{"compound": "GeIrSe", "space_group": "P2_1/c, monoclinic", "method": "DFT (r2SCAN)", "energy above hull [meV/atom]": 0.0, "cohesive energy [eV/atom]": 5.01, "density [g/cm³]": 10.5, "formation energy with spin-orbit coupling [eV/atom]": -0.491}